Calculated properties

[DFT (PBEsol)] Mg2Si (dimagnesium silicide) (Fm-3m), silicon-site chlorine, 1 in every 16 substituted (remark: doubtful): substitutional energy = -0.3 eV
[PET-OMat-S (machine-learned potential)] BaRh2GaAs (I4mm), arsenic-site lead, 1 in every 5 substituted: substitutional energy = 1.5 eV
[PET-OMat-S (machine-learned potential)] Ti8N3O (C2/m), nitrogen-site carbon (site 1 of 2), 1 in every 9 substituted: substitutional energy = 1.9 eV
[TM] Hf3Se (Cmcm), hafnium-site tin (15-fold site), 1 in every 18 substituted (remark: doubtful: it includes the strain energy of another functional's geometry): substitutional energy = 0.5 eV
[MACE-MPA-0 (machine-learned potential)] Ca2Ir3O8 (R-3m), Na substituting for Ca, 1 in 4: substitutional energy = 3.0 eV
[hybrid DFT (HSE06)] Ti3NiS6 (P-31c), titanium-site zirconium (site 2 of 2), 1 in every 12 substituted: substitutional energy = -0.4 eV
[hybrid DFT (HSE06)] Mg3BN3 (magnesium boronitride) (P4/mmm), boron-site gallium, 1 in every 8 substituted (remark: doubtful: it includes the strain energy of another functional's geometry): substitutional energy = 3.5 eV
[r²SCAN+rVV10] rhombohedral BiAlO3, bismuth-site copper, 1 in every 8 substituted: substitutional energy = 3.6 eV
[PET-OMat-S (machine-learned potential)] NiAs-type PtSn (P6_3/mmc), tin-site hafnium, 1 in every 16 substituted: substitutional energy = -0.7 eV
[DFT (r2SCAN)] tetragonal yttrium dicarbide (I4/mmm), yttrium-site tungsten, 1 in every 16 substituted: substitutional energy = 4.9 eV
[r²SCAN+D3(BJ)-ATM] Ti3Pd5 (P4/mmm), palladium-site tin (next to 2 Pd and 8 Ti), 1 in every 20 substituted: substitutional energy = 0.2 eV
[r²SCAN+D3(BJ)] K2Te3 (Pnma), Ra substituting for K, 1 in 16: substitutional energy = -1.2 eV